Ta2HfSi6 (space group No. 21), ε_biax = +0.8% in the (010) plane by DFT (PBE) -> density of states within about 0.2 eV of the Fermi level 0.220 states/eV per atom, energy relative to the unstrained cell 2.553 meV/atom, mean in-plane stress, positive in tension 3.379 GPa
NiAs-type CoAs by DFT-LDA -> density of states within about 0.2 eV of the Fermi level 0.597 states/eV per atom, mean Fermi velocity 5.027 10⁵ m/s